DFT results

When Ti2NbAl3 (Cmmm) is calculated with HSE06, the volume per atom is 16.1 Å^3/atom.